{"compound": "rock-salt SrO", "space_group": "Fm-3m", "method": "r²SCAN", "Debye temperature derived from elastic moduli [K]": 442.9, "measured": "Debye temperature 438.1 K (rock salt, 298 K, from elastic constants, Hill average of single-crystal elastic constants, ultrasonic pulse)"}
{"compound": "orthorhombic Mn4MoTi3", "space_group": "Fmmm", "method": "SevenNet-0 (machine-learned potential)", "cell volume per atom [A^3/atom]": 13.3}
{"compound": "triclinic C8H10N2O6", "space_group": "P1", "system": "uniaxial [100] strain of -2.4%", "method": "M11", "theoretical E_g [eV]": 9.78}
{"compound": "orthorhombic CdHg4Se4Te", "space_group": "Imm2", "method": "r²SCAN", "cell volume per atom [A^3/atom]": 30.7}
{"compound": "cubic OSiTi3", "space_group": "Pm-3m", "method": "SevenNet-0 (machine-learned potential)", "longitudinal sound speed in the polycrystalline material [km/s]": 6.051, "transverse elastic wave velocity in the polycrystal [km/s]": 3.292, "Debye temperature derived from elastic moduli [K]": 466.5}
{"compound": "orthorhombic Hg3PbTe4", "space_group": "Amm2", "method": "PBEsol", "cell volume per atom [A^3/atom]": 37.3}
{"compound": "monoclinic Mg2P4Sr3", "space_group": "C2/m", "method": "HSE06", "theoretical E_g (direct) [eV]": 0.548}
{"compound": "tetragonal Co2Ni9Pt", "space_group": "P4/mmm", "system": "under an applied pressure of 4 GPa", "method": "MS-B86bl", "average DOS within approximately ±0.4 eV of the Fermi level [states/eV per atom]": 1.050, "spin polarization near E_F [%]": -66.42, "max. atomic spin moment m_s [μB]": 1.937}
{"compound": "hexagonal Li2NbS4V", "space_group": "P-6m2", "method": "SevenNet-0 (machine-learned potential)", "bulk modulus B_0 [GPa]": 69}
{"compound": "monoclinic Cd2PbRb2Se4", "space_group": "C2/m", "method": "mBJ", "median of the energy distribution of optical transitions [eV]": 5.237}
{"compound": "trigonal BaHfNb2O8", "space_group": "P-3m1", "method": "PBEsol", "elastic stiffness coefficient c33 [GPa]": 95.63, "elastic stiffness coefficient c44 [GPa]": 17.59, "ν_VRH": 0.347, "longitudinal sound speed in the polycrystalline material [km/s]": 4.440, "transverse elastic wave velocity in the polycrystal [km/s]": 2.150, "Debye temperature derived from elastic moduli [K]": 275.9}
{"compound": "monoclinic Cl2NiOPt", "space_group": "C2/c", "method": "MACE-MPA-0 (machine-learned potential)", "remark": "doubtful: it relaxed to a cell whose proportions differ from the given one's by over 8%", "cell volume per atom [A^3/atom]": 21.4}
{"compound": "Ta4SnC2As", "space_group": "P-6m2", "method": "LDA", "average DOS within approximately ±0.2 eV of the Fermi level [states/eV per atom]": 0.397}
{"compound": "triclinic AlGaIn2Se6", "space_group": "P1", "system": "uniaxial [001] strain of +1.5%", "method": "BEEF-vdW", "m_e* [m0]": 0.17}
{"compound": "Ba2CdB2O6", "space_group": "R-3m", "method": "r²SCAN", "formation energy [eV atom⁻¹]": -2.71}
{"compound": "trigonal Br2GeY2", "space_group": "P-3m1", "method": "HSE06+D3(BJ)", "remark": "doubtful: it includes the strain energy of another functional's geometry", "formation energy [eV atom⁻¹]": -1.81}
{"compound": "hexagonal Al3Pt2U", "space_group": "P6/mmm", "method": "HISS", "remark": "not the ground state; doubtful", "cell volume per atom [A^3/atom]": 17.7}
{"compound": "hexagonal NaO2Ta", "space_group": "P63/mmc", "method": "PBEsol", "volumetric mass density [g/cm³]": 9.048, "mean nearest-neighbour distance [angstrom]": 2.188, "cell parameter a [angstrom]": 2.939, "cell length c [angstrom]": 11.58, "mean distance between the sodium site and the 6 closest atoms [angstrom]": 2.323}
{"compound": "monoclinic C10H6Ga2F4N4", "space_group": "C2/m", "method": "HSE06+D3", "volumetric mass density [g/cm³]": 2.074, "mean nearest-neighbour distance [angstrom]": 1.308, "cell parameter a [angstrom]": 11.11, "unit-cell edge length b [angstrom]": 9.603, "cell length c [angstrom]": 6.026, "β (conventional cell) [degrees]": 97.84}
{"compound": "monoclinic H2KO3PSe", "space_group": "Cm", "method": "MACE-MPA-0 (machine-learned potential)", "VRH shear modulus G [GPa]": 8.87, "Young's modulus (Voigt–Reuss–Hill average) [GPa]": 23.26, "ν_VRH": 0.310, "longitudinal sound speed in the polycrystalline material [km/s]": 3.546, "transverse elastic wave velocity in the polycrystal [km/s]": 1.860, "Debye temperature derived from elastic moduli [K]": 245.2}
{"compound": "Ir7Ga", "space_group": "Fm-3m", "method": "PBEsol", "theoretical E_g [eV]": 0.00}
{"compound": "monoclinic MgO12V5", "space_group": "C2", "method": "r2SCAN+rVV10", "magnetic moment per atom [μ_B/atom]": 0.17}
{"compound": "Hg2MgZnSe4", "space_group": "Aem2", "method": "HSE06", "cell volume per atom [A^3/atom]": 27.0}
{"compound": "orthorhombic MgPb2Se3", "space_group": "Immm", "system": "under biaxial strain of +2% in the (001) plane", "method": "LDA", "cell volume per atom [A^3/atom]": 25.9}